DFT results

Compound, Symmetry, Case, Theory, Remark, Result
Ru2PO5, I41/amd, -, r2SCAN, -, DOS near EF (about ±0.4 eV) 0.174 states/eV per atom
TeAsBr, P3m1, -, PET-MAD-S 1.6+D3(BJ) (machine-learned potential), -, lowest q = 0 optical phonon frequency ν_opt (minus sign if imaginary) 70.39 cm^-1
NaMg2InSe4, C2, -, r²SCANh, doubtful: it includes the strain energy of another functional's geometry, energy relative to the I-42m ordering 12.72 meV atom⁻¹
Zr3As, I-4, -, PBEsol, -, volume 20 Å³ per atom
V2Te, C2/m, -, PET-OMat-S (machine-learned potential), -, lowest q = 0 optical phonon frequency ν_opt (minus sign if imaginary) 60.78 cm^-1
Bi2NiCu4Ag, Pm, -, PBEsol, -, E_f 0.1 eV per atom
CrCsS2O8, P-3, -, OFR2, -, E_f -1.7 eV per atom
Ta4Ti, Fmmm, -, r2SCAN, -, volume 18 Å³ per atom
lithium tetraselenophosphate, Pmn21, -, r2SCAN, doubtful, CBM effective mass 0.70 m₀
CH2ClI, Pna21, +0.5% biaxial strain in the (001) plane, HSE06+D3(BJ), -, CBM effective mass 1.31 m₀
ordered Cd0.2Zn0.8O, Immm, "+4.5% uniaxial strain along [010], other dimensions held", r2SCAN, -, energy difference ΔE with respect to the unstrained lattice 13.35 meV atom⁻¹; uniaxial stress (tension positive) 8.306 GPa
MoTaCr2C4, Pmm2, -1.5% uniaxial strain along [010], r2SCAN, -, DOS near EF (about ±0.2 eV) 0.483 states/eV per atom; energy difference ΔE with respect to the unstrained lattice 5.167 meV atom⁻¹; uniaxial stress (tension positive) -11.02 GPa
Ti2HfTe6, P-31m, P-31m order with 33% unlike pairs, HSE06+D3(BJ), doubtful: it includes the strain energy of another functional's geometry, E_f -0.8 eV per atom
LaLi2KBr6, R3, -, MACE-MPA-0 (machine-learned potential), -, Voigt–Reuss–Hill shear modulus 4.76 GPa; Hill-averaged Young's modulus 12.84 GPa; C11 24.52 GPa; C12 16.15 GPa; C13 6.97 GPa; C33 20.16 GPa
CuTiB, P-3m1, -, r2SCAN, -, volume 12 Å³ per atom
Ti2NbCoSi4, Pmmm, -, r2SCAN, -, DOS near EF (about ±0.2 eV) 0.775 states/eV per atom
AgPdHf, I4mm, -, rSCAN, -, volume 17 Å³ per atom
AlRhTa4, I422, -, PBEsol, -, DOS near EF (about ±0.2 eV) 0.922 states/eV per atom; Voigt–Reuss–Hill shear modulus 47.73 GPa; Hill-averaged Young's modulus 133.2 GPa; C11 270.0 GPa; C12 193.3 GPa; C13 171.2 GPa
Pd4Ni, R-3m, spins alternating (0001) planes, r2SCAN, -, volume 14 Å³ per atom
SbNO, I212121, -, r2SCAN, -, CBM effective mass 0.45 m₀
V2OH2F2, C2/c, -, LDA, -, maximum site-projected spin moment 1.834 Bohr magnetons
Cs2TeCl4Br2, I4/mmm, -, WC, doubtful: it includes the strain energy of another functional's geometry, E_f -1.3 eV per atom
Cd5Mg2Se7, R3m, -, HSE06, -, calculated minimum direct energy gap 1.827 eV
Sb2STe2, Cm, at 4.5 GPa, rev-vdW-DF2, -, volume 26 Å³ per atom